First-principles data

compound	symmetry	system	theory	lowest Γ-point phonon frequency excluding acoustic modes (imaginary reported as negative) [cm⁻¹]
Cs2LiNF6	No. 225	at a pressure of 6 GPa	HSE06	-428.4
HfTi2VO8	No. 21	-	PET-OMat-S (machine-learned potential)	-266.9
Cu5S	No. 12	-	PBEsol	-86.71
Ge5C3	P-43m	-	LDA	138.2
Mg2ScNbO6	No. 225	-	PBEsol	-306.6
CsGeBiI6	P312	-	HSE06	15.68
MnCo2Pd8	No. 12	-	MACE-MPA-0 (machine-learned potential)	83.96
Au2AgSn	No. 160	-	PBEsol	60.16